Simulation summary

| Formula | Symmetry | System | Method | Remark | Result |
|---|---|---|---|---|---|
| amorphous SiO2 with 4.1 OH per nm² | - | band of the bend of OH bonded to Si (mixed with the Si-O stretch of OH bonded to Si; motion of the slab's own bonds; the higher in wavenumber of 2 such; one mode per cell) at the reacting site before the step O-H* + SiMe3Cl → O-SiMe2Cl* + CH4, 1.5 nm² cell | DFT (PBEsol) | not checked against measurements; one small patch, and a learned potential made the glass; less sure, as it couples to atoms that were held | infrared intensity (per cell, field normal to the surface) 76 km/mol |
| Ag on Cu's site in amorphous Cu50Zr50 | - | mean over sites | RPBE on r2SCAN geometries | not checked against measurements; a learned potential made the glass | substitution energy (against bulk Ag and bulk Cu) 0.54 eV |
| zinc-blende GaP | F-43m | O on P's site, charge 0, spin 1/2, about C3v symmetry, nucleus: O with 3 Ga at 2.00 Å, part of the defect, 2.9 Å from the atom with the most spin | r2SCAN on HSE06 geometries | in a test radical the isotropic part was over 25% off the all-electron value | isotropic ¹⁷O hyperfine coupling a -180 MHz; axial ¹⁷O hyperfine coupling b (A∥ = a + 2b) -7.33 MHz |
| EtOH adsorbed on amorphous Si2N2O with 1.7 NH2, 3.4 OH and 3.4 NH per nm² | - | coverage 0.85 × 10¹⁴ cm⁻², molecular state | r2SCAN+rVV10 | one small patch, and a learned potential made the glass; the surface is metastable, as it has a lower form | net Bader charge on the adsorbate 0.03 e; vacuum level shift on adsorption -0.21 eV |
| clean Cu(111) surface | - | bis(ethylcyclopentadienyl)ruthenium adsorbed on a full inhibitor layer of acetylacetone (enol) (bound by Hacac → C5H7O2* + ½ H2; 2.7 per nm²), less one molecule per cell,, 1.48 nm² periodic slab model | r2SCAN+rVV10 | not checked against measurements; the inhibitors move aside, over an unknown barrier | molecular adsorption energy (negative if bound) -1.04 eV |
| gaseous SnMeF⁻ | - | doublet, anion of: fluoro(methyl)tin | ωB97X-D3(BJ) | - | zero-point energy 0.974 eV; lowest harmonic wavenumber 91 cm-1; highest harmonic wavenumber 3110 cm-1 |
| gas-phase reaction SbH2(OtBu) → SbH2(OH) + Me2C=CH2 | - | - | ωB97M(2)//PBE0-D3(BJ) | not checked against measurements | activation enthalpy at 298 K (one step) 234.2 kJ/mol |
| hydrogen interstitial (H_i) in the vicinity of the interface between HfO<sub>2</sub>/SiO<sub>2</sub> and Si<sub>0.75</sub>Ge<sub>0.25</sub>(001) coherently strained to silicon | - | in Si<sub>0.75</sub>Ge<sub>0.25</sub>, 0.4 Å from the lower Si<sub>0.75</sub>Ge<sub>0.25</sub>(001)/SiO<sub>2</sub> interface (no. 4), bonded to 2 Si for q = +1 and 1 Si for q = -1 | hybrid DFT (HSE06) | one site in one model; this method missed its lab check | isotropic Si-29 hyperfine coupling of the atom with the most spin (charge state 0) -188.9 MHz |
| Ir | Fm-3m | in compression along [111], other stresses relaxed | DFT (r2SCAN) | past the first instability in r2SCAN | strain energy (at 10% compressive strain) 366.2 meV/atom; strain energy (at 12% compressive strain) 538.2 meV/atom; strain energy (at 14% compressive strain) 737.6 meV/atom; strain energy (at 14.5% compressive strain) 792.5 meV/atom; strain energy (at 16% compressive strain) 951.4 meV/atom; strain energy (at 18% compressive strain) 1130.5 meV/atom |
| full-Heusler ScPd<sub>2</sub>Sn | - | at the r2SCAN equilibrium geometry | DFT (PBEsol) | - | ballistic conductance per area (across the (001) plane) 0.499 ×10¹⁵ S/m²; ballistic conductance per area (across the (110) plane) 0.539 ×10¹⁵ S/m²; ballistic conductance per area (across the (111) plane) 0.555 ×10¹⁵ S/m² |
| Mo | Im-3m | Ti-N pair (Ti on Mo's site and interstitial N), 108-site supercell | RPBE on rescaled r2SCAN geometries | not checked against measurements; the interaction reaches far, so further shells and periodic images may matter; only an order of magnitude, with no vibrational entropy | log10 of the equilibrium pairing constant (the pairs' concentration over the product of the lone atoms', all per host atom, in dilute solution at 100 °C) 7.2; log10 of the equilibrium pairing constant (the pairs' concentration over the product of the lone atoms', all per host atom, in dilute solution at 400 °C) 4.3 |
| H<sub>3</sub>PO<sub>4</sub>-assisted hydrolysis of the Si–O bond in the SiO<sub>2</sub> cluster model SiF<sub>3</sub>-OSi(OH)<sub>3</sub> in aqueous solution | - | 3 additional explicit H₂O, etchant at 1 mol L⁻¹, associative reaction path | r2SCAN-D4/SMD//B3LYP-D4 | this method missed its lab check; in ωB97M-V/SMD it lies below a neighboring minimum, so is no barrier from that side | Gibbs energy of the third transition state relative to the separated reactants (2 H transfers, 25 °C) 10.1 kJ/mol |